Computed values

rutile (titanium(IV) oxide), Va_O center, μ_tot(q = +2) = 0 μB, μ_tot(q = +1) = 1 μB by HISS (remark: depends on the cell's size; the host also self-traps holes; such barriers missed their lab check, and real ones can be far lower) -> height of the crossing point above the initial-state minimum in the configuration coordinate diagram, hole capture at q = +1 1.39 eV
baddeleyite (zirconium(IV) oxide), As_O center, oxygen site having 3 zirconium neighbours, mean distance 2.09 Å, excess of spin-up over spin-down worth 0 μB at charge +5 and 1 μB at charge +4, charge +4 relaxed to a metastable form by hybrid DFT (HSE06) (remark: it has rearranged away from the named sites; one charge is never the lowest (negative U); the host also self-traps holes; such barriers missed their lab check, and real ones can be far lower) -> height of the crossing point above the initial-state minimum in the configuration coordinate diagram, hole capture at q = +4 0.88 eV, nonradiative hole capture barrier in the Marcus approximation, charge state +4 before capture 1.03 eV
3C-carborundum, W_Si center, μ_tot(q = +2) = 0 μB, μ_tot(q = +1) = 1 μB by DFT (r2SCAN) (remark: from an extrapolated curve; such barriers missed their lab check, and real ones can be far lower) -> classical electron capture barrier at charge +2 from the configuration coordinate diagram 0.33 eV
alpha-aluminum(III) oxide (R3̄c), Ge_Al center, μ_tot(q = -1) = 0 μB, μ_tot(q = -2) = 1 μB by hybrid DFT (HSE06) (remark: one charge is never the lowest (negative U); such barriers missed their lab check, and real ones can be far lower) -> classical electron capture barrier at charge -1 from the configuration coordinate diagram 0.34 eV
diamond cubic elemental silicon (Fd3̄m), nearest-neighbor Bi_Si–Pt_Si pair, spin magnetic moments of 1 and 0 μB in charge states 0 and -1, respectively, metastable in charge state -1 by hybrid DFT (HSE06) (remark: the spin is unsure; from an extrapolated curve; such barriers missed their lab check, and real ones can be far lower) -> classical electron capture barrier at charge 0 from the configuration coordinate diagram 0.15 eV, height of the crossing point above the initial-state minimum in the configuration coordinate diagram, hole capture at q = -1 2.30 eV
wurtzite GaN (P63mc), Fe on Ga's site next to Zn on Ga's site, net spin 4 μB at charge 0 and 5 μB at charge -1, in a metastable form at charge 0 by DFT (r2SCAN) (remark: such barriers missed their lab check, and real ones can be far lower) -> classical electron capture barrier at charge 0 from the configuration coordinate diagram 0.72 eV, nonradiative electron capture barrier in the Marcus approximation, charge state 0 before capture 1.30 eV, nonradiative hole capture barrier in the Marcus approximation, charge state -1 before capture 0.03 eV
ZB gallium monoarsenide, Feᵢ center, spin magnetic moments of 4 and 3 μB in charge states +2 and +1, respectively, metastable in charge state +1 by HISS (remark: from an extrapolated curve; such barriers missed their lab check, and real ones can be far lower) -> classical electron capture barrier at charge +2 from the configuration coordinate diagram 1.85 eV, height of the crossing point above the initial-state minimum in the configuration coordinate diagram, hole capture at q = +1 0.13 eV